{"formula": "LiBa4Ta3O12", "sg": "Im-3m", "xc": "HSE06", "formation energy [eV/atom]": -3.06}
{"formula": "Cu3In", "sg": "Fm-3m", "xc": "PBEsol", "formation energy [eV/atom]": 0.01}